{"formula": "CF2 adsorbed on GaN(10-10) with one NH2 on each top Ga and one H on each top N", "case": "coverage 1.01 per nm², intact", "xc": "r2SCAN+rVV10", "remark": "at best metastable, as a reacted form is lower in r2SCAN+rVV10", "shortest bond from adsorbate C to surface N [Å]": 1.50, "shortest hydrogen bond (N-H···F, from the surface's H to the acceptor) [Å]": 1.89, "largest change in C-F bond length on adsorption [Å]": 0.129}
{"formula": "pristine (100) face of TiC", "case": "ordered monolayer of the carboxylic acid C5H10O2 (R-COOH → RCOO* + ½ H2, R = butyl), 3.57 molecules per nm², 1 per cell", "xc": "optB88-vdW on rev-vdW-DF2 geometries", "remark": "not checked against measurements", "reaction energy per molecule (from the uncoated surface and the gas, negative if favourable) [eV]": -1.61}
{"formula": "ZnO", "case": "Ag_Zn–N_O complex, in its lowest form at each charge", "xc": "DD-r2SCAN", "remark": "not checked against measurements", "relaxation volume (charge -1, Fermi level at the valence band top) [Å³]": 7.8, "relaxation volume (charge -1, Fermi level at the conduction band bottom) [Å³]": 5.3, "slope of the formation energy with tensile biaxial strain in the (001) plane (charge -1, Fermi level at the valence band top) [meV/%]": -108, "slope of the formation energy with tensile strain under uniaxial stress along [100] (charge -1, Fermi level at the valence band top) [meV/%]": -29}
{"formula": "diffusion of the pair of substitutional P and a vacancy on Si sites along the (113) twin boundary in C54 TiSi2", "case": "with a the shortest axis and c the longest", "xc": "RPBE", "remark": "not checked against measurements", "migration barrier (along [1-10]) [eV]": 1.18, "migration barrier in the easiest direction minus the bulk's [eV]": 0.58, "migration barrier in the easiest direction minus the bulk's, plus the segregation energy [eV]": -1.08}
{"formula": "Si", "case": "Ge_Si–F_i complex, net spin 1 μB at charge 0 and 0 μB at charge -1, in a metastable form at charge -1", "xc": "HISS", "remark": "one charge is never the lowest (negative U); it has rearranged away from the named sites; the pair isn't bound at some charges; one charge would lose its carrier to a band; such values missed their lab check", "relaxation energy (charge 0, from the geometry of charge -1) [eV]": 0.19, "Huang Rhys factor (charge 0, from the geometry of charge -1)": 12, "effective phonon energy (charge 0, along the 0/-1 configuration coordinate) [meV]": 16, "relaxation energy (charge -1, from the geometry of charge 0) [eV]": 0.11, "Huang Rhys factor (charge -1, from the geometry of charge 0)": 7.2, "effective phonon energy (charge -1, along the 0/-1 configuration coordinate) [meV]": 16}
{"formula": "amorphous In-Ga oxide (In:Ga = 2:1)", "case": "O atom (bonded to 3 In; 3.83 Å from the defect) at interstitial H (charge -1; as H on metal; nearest metals Ga at 1.6 Å, In at 2.1 Å, In at 2.6 Å, In at 3.2 Å and In at 3.5 Å)", "xc": "r2SCAN meta-GGA", "remark": "such values missed their lab check; a learned potential made the glass; usually not the lowest form at this charge", "quadrupole coupling C_Q of ¹⁷O [MHz]": 4.70, "field-gradient asymmetry η": 0.57}
{"formula": "hexagonal Ta5N6", "sg": "P6_3/mcm", "case": "Y_i", "xc": "RPBE on r2SCAN geometries", "remark": "not checked against measurements", "solution energy (against bulk Y) [eV]": 0.30}
{"formula": "hexagonal La2O3", "sg": "P-3m1", "case": "Zr_La–Vac_O complex, charge -2, spin 3/2, on the O site with 4 La at a mean 2.39 Å, about C3v symmetry, nucleus: Zr with 3 O at 2.06 Å, part of the defect, 3.42 Å from the atom with the most spin", "xc": "HSE06 hybrid DFT", "remark": "hardly checked against measurements for such a metal; the isotropic part lacks core polarization", "axial ⁹¹Zr hyperfine coupling b (A∥ = a + 2b) [MHz]": -1.72}